DFT results

[DFT (r2SCAN)] Hf2VCN2 (space group Imm2), -4.5% biaxial strain in the (010) plane, other dimensions held (remark: not the ground state; doubtful): mean distance to the nearest neighbour = 2.085 Å, shortest distance from Hf to its first shell of neighbours = 2.107 Å, longest distance from Hf to its first shell of neighbours = 2.230 Å
[DFT-PBE] ordered PbTe0.5Se0.5, two-dimensional (2D) nanosheet: mean distance to the nearest neighbour = 2.924 Å, height between the outermost atoms = 3.113 Å, lattice constant a = 4.520 Å, lattice constant b = 4.599 Å, mean distance from the Pb site to its first shell of neighbours = 3.104 Å
[DFT-PBEsol] orthorhombic ordered In0.625Ga0.375 (space group Pmmm), sheared by +2.25% between the [001] and [010] axes: mean distance to the nearest neighbour = 3.087 Å, shortest distance from Ga to its first shell of neighbours = 3.059 Å, longest distance from Ga to its first shell of neighbours = 3.462 Å
[DFT-PBEsol] Bi3In2GaSe6Te3, sheet: mean distance to the nearest neighbour = 2.807 Å, height between the outermost atoms = 6.786 Å, lattice constant a = 7.002 Å, mean distance from the Bi site to its 6 nearest neighbours = 3.012 Å
[DFT-PBEsol] orthorhombic AsIn3N2 (space group Imm2), biaxially strained by +2% in the (001) plane, cell otherwise fixed: mean distance to the nearest neighbour = 2.265 Å, shortest distance from As to its first shell of neighbours = 2.604 Å, longest distance from As to its first shell of neighbours = 2.649 Å
[DFT-PBEsol] orthorhombic GaInPSb (space group Pmm2), biaxially strained by +2.4% in the (100) plane, cell otherwise fixed: mean distance to the nearest neighbour = 2.559 Å, shortest distance from Sb to its first shell of neighbours = 2.670 Å, longest distance from Sb to its first shell of neighbours = 2.798 Å
[DFT (r2SCAN)] monoclinic tin sesquioxide (space group P21/c), lattice parameters set to Pb2O3 values: mean distance to the nearest neighbour = 2.116 Å, mean distance from the Sn site to its first shell of neighbours = 2.178 Å
[PBE+D3(BJ)] trigonal titanium disulfide (space group P-3m1), +2.25% uniaxial deformation along [11-20], cell otherwise fixed: mean distance to the nearest neighbour = 2.406 Å, shortest distance from S to its first shell of neighbours = 2.406 Å, longest distance from S to its first shell of neighbours = 2.423 Å